DFT results

BeAl2O4 [Pnma] / r2SCAN / r2SCAN high-frequency relative permittivity 2.99
tetragonal ZnBeTe$_2$ [I$\bar{4}$2d] / r2SCAN / r2SCAN high-frequency relative permittivity 7.38
baddeleyite TiO$_2$ / r2SCAN / r2SCAN high-frequency relative permittivity 6.89; vs measured: TiO2 (rutile, P42/mnm): electronic permittivity 7.37 (weighted mean over directions)
tetragonal Cs$_4$TaV$_2$PN$_8$ [I$\bar{4}$2d] / r2SCAN / r2SCAN high-frequency relative permittivity 7.80
orthorhombic CaMgO$_2$ [Pmmn] / r2SCAN / r2SCAN high-frequency relative permittivity 3.37
LiAlP2S6 [C2] / r2SCAN / r2SCAN high-frequency relative permittivity 5.41
AgHgZnGaSe4 [I-4] / r2SCAN / r2SCAN high-frequency relative permittivity 8.40
InS [Pbca] / r2SCAN / r2SCAN high-frequency relative permittivity 7.19
Cd3TeSeS [P3m1, No. 156] / r2SCAN / r2SCAN high-frequency relative permittivity 6.81
monoclinic Cs$_2$GaTaSe$_4$S [C2] / r2SCAN / r2SCAN high-frequency relative permittivity 5.55
orthorhombic CuBeAlSiPN$_5$ [C222$_1$] / r2SCAN / r2SCAN high-frequency relative permittivity 5.06
inverse spinel Mg$_2$TiO$_4$ [Imma] / r2SCAN / r2SCAN high-frequency relative permittivity 3.87
triclinic TeClF$_5$ [P1] / r2SCAN / r2SCAN high-frequency relative permittivity 2.18
monoclinic Ca$_4$H$_5$(NH)(NH$_2$) [Cm] / r2SCAN / r2SCAN high-frequency relative permittivity 3.72
tetragonal Bi$_2$O$_2$Te [I4/mmm] / r2SCAN / r2SCAN high-frequency relative permittivity 13.28
cubic Ca$_3$NF$_3$ [Pm$\bar{3}$m] / r2SCAN / r2SCAN high-frequency relative permittivity 3.14
monoclinic Zn$_2$Be$_3$Si$_5$N$_{10}$ [Pc] / r2SCAN / r2SCAN high-frequency relative permittivity 4.51
monoclinic YCuI$_4$ [C2/m] / r2SCAN / r2SCAN high-frequency relative permittivity 4.57
Zn$_2$KH$_5$ [No. 62] / r2SCAN / r2SCAN high-frequency relative permittivity 3.21
orthorhombic Cs$_3$Cu$_2$Cl$_5$ [Pnma] / r2SCAN / r2SCAN high-frequency relative permittivity 2.78
Ca3LaH9 [P3m1] / r2SCAN / r2SCAN high-frequency relative permittivity 4.28
monoclinic Ca$_2$Hf$_3$O$_8$ [C2/m] / r2SCAN / r2SCAN high-frequency relative permittivity 3.60
rhombohedral BaTiF$_6$ [R$\bar{3}$m] / r2SCAN / r2SCAN high-frequency relative permittivity 2.53
orthorhombic AgGaO$_2$ [Pna2$_1$] / r2SCAN / r2SCAN high-frequency relative permittivity 4.77